Calculated properties

Within PBEsol, a free-standing 2D crystal of MoW3O8 is found to have an electron affinity of 5.1 eV.
A sheet of InSe was studied in HSE06, where its electron affinity equals 3.4 eV.
A free-standing 2D crystal of AgBiCl4 (+2% uniaxial strain along a shortest lattice vector) was studied in HSE06@PBE, where its electron affinity equals 4.4 eV.
Within WC, a sheet of MnBi2S4 is found to have an electron affinity of 4.7 eV.
A sheet of InGaSe2 was studied in r2SCAN+SOC (remark: doubtful), where its electron affinity equals 4.1 eV.
A sheet of GeSnSe4 was studied in PBE, where its electron affinity equals 5.5 eV.
A free-standing 2D crystal of Mo2SSe3 (+1% uniaxial strain along a shortest lattice vector) was studied in PBE (remark: doubtful), where its electron affinity equals 3.9 eV.
Within r²SCAN, a free-standing 2D crystal of AuBr is found to have an electron affinity of 3.3 eV.
Within PBE, a sheet of CoNiBr4 (+0.75% biaxial strain in its plane) is found to have an electron affinity of 5.6 eV.
A free-standing 2D crystal of GeO was studied in HSE06, where its electron affinity equals 2.9 eV.
Within PBE, a sheet of CoF2 is found to have an electron affinity of 5.6 eV.
A free-standing 2D crystal of ZnBi2Te4 was studied in vdW-DF2, where its electron affinity equals 4.9 eV.
Within PBE, a sheet of Cd2SSe (remark: doubtful) is found to have an electron affinity of 4.7 eV.
A free-standing 2D crystal of CuAlTe2 (+6% uniaxial strain in its plane, at right angles to a shortest lattice vector) was studied in PBEsol, where its electron affinity equals 4.0 eV.
A free-standing 2D crystal of MoSeTe was studied in LDA, where its electron affinity equals 4.2 eV.
Within LDA, a free-standing 2D crystal of BiAs2SbSe3Te3 (remark: doubtful) is found to have an electron affinity of 4.9 eV.
Within PBEsol, a free-standing 2D crystal of SnSb2Te4 (+2% biaxial strain in its plane) is found to have an electron affinity of 4.6 eV.
A free-standing 2D crystal of WMoS2Te2 was studied in HSE06@PBE, where its electron affinity equals 3.5 eV.
Within HSE06, a free-standing 2D crystal of WMoS2Se2 is found to have an electron affinity of 3.6 eV.
Within PBEsol, a free-standing 2D crystal of CdBr2 (on the lattice of CdCl2) is found to have an electron affinity of 3.6 eV.
Within PBE, a free-standing 2D crystal of SnGeS4 (on the lattice of SnGeSe4) is found to have an electron affinity of 5.9 eV.
Within LDA, a free-standing 2D crystal of AuHO2 (+1.5% uniaxial strain along a shortest lattice vector) (remark: doubtful) is found to have an electron affinity of 5.0 eV.
Within HSEsol, a free-standing 2D crystal of BiSBr is found to have an electron affinity of 5.0 eV.
Within PBE, a sheet of TiS2 (on the lattice of TiSe2) is found to have an electron affinity of 5.7 eV.
Within HSE06@PBE, a free-standing 2D crystal of Hf3Se5Te is found to have an electron affinity of 4.5 eV.
A free-standing 2D crystal of GaTe (+4% uniaxial strain in its plane, at right angles to a shortest lattice vector) was studied in PBEsol, where its electron affinity equals 3.6 eV.
A free-standing 2D crystal of GeBiSbTe4 (+3% uniaxial strain along a shortest lattice vector, other dimensions held) was studied in PBEsol (remark: doubtful), where its electron affinity equals 4.5 eV.
A free-standing 2D crystal of V2MoReSeS7 was studied in PBEsol (remark: doubtful), where its electron affinity equals 5.3 eV.
Within revTPSS, a free-standing 2D crystal of AgBr is found to have an electron affinity of 4.4 eV.
Within rev-vdW-DF2, a free-standing 2D crystal of NaSbSeTe (+2.4% uniaxial strain along a shortest lattice vector, other dimensions held) is found to have an electron affinity of 4.7 eV.
Within r²SCAN, a sheet of GaGe2SbS5 (remark: doubtful) is found to have an electron affinity of 4.9 eV.
A free-standing 2D crystal of MgI2 (+0.8% uniaxial strain in its plane, at right angles to a shortest lattice vector) was studied in vdW-DF-cx, where its electron affinity equals 2.5 eV.